Simulation summary

According to DFT (r2SCAN), tetragonal VNiIrGa (I-4m2, tetragonal) has a V_zz(Ir) of -3.34 ×10²¹ V/m², a quadrupole asymmetry parameter for iridium of 0.00, an abs(C_Q) for Ir of 65.8 MHz and a frequency of the uppermost Ir NQR line of 32.9 MHz.
At the DFT (r2SCAN) level, hexagonal SrAu3Ga (P63/mmc, hexagonal) shows a V_zz(Au) of -26.4 ×10²¹ V/m² and a quadrupole asymmetry parameter for gold of 0.24.
At the r2SCAN+rVV10 level, tetragonal Ag2HgSnTe4 (I-42m, tetragonal) shows a V_zz(Hg) of 4.11 ×10²¹ V/m², a quadrupole asymmetry parameter for mercury of 0.00, an abs(C_Q) for Hg of 38.5 MHz and a frequency of the uppermost Hg NQR line of 19.2 MHz.
At the DFT (r2SCAN) level, Ba3Au2Zn (P4/mmm) shows a V_zz(Au) of -4.05 ×10²¹ V/m², a quadrupole asymmetry parameter for gold of 0.00, an abs(C_Q) for Au of 53.6 MHz and a frequency of the uppermost Au NQR line of 26.8 MHz.
At the DFT (r2SCAN) level, IrAuIn3 (P2) shows a V_zz(Ir) of -8.84 ×10²¹ V/m², a quadrupole asymmetry parameter for iridium of 0.76, an abs(C_Q) for Ir of 174 MHz, a frequency of the uppermost Ir NQR line of 95.2 MHz, a V_zz(Au) of -28.8 ×10²¹ V/m² and a quadrupole asymmetry parameter for gold of 0.44.
At the DFT (r2SCAN) level, tetragonal Y2Ni3AuGa4 (P-4m2, tetragonal) shows a V_zz(Au) of -1.18 ×10²¹ V/m², a quadrupole asymmetry parameter for gold of 0.00, an abs(C_Q) for Au of 15.6 MHz and a frequency of the uppermost Au NQR line of 7.82 MHz.
According to DFT (r2SCAN), orthorhombic V4AuAl3 (Immm, orthorhombic) has a V_zz(Au) of 20.9 ×10²¹ V/m², a quadrupole asymmetry parameter for gold of 0.05, an abs(C_Q) for Au of 276 MHz and a frequency of the uppermost Au NQR line of 138 MHz.
According to DFT (r2SCAN), tetragonal Ca2HfPt4Ga3 (P-4m2, tetragonal) has a V_zz(Hf) of 6.67 ×10²¹ V/m².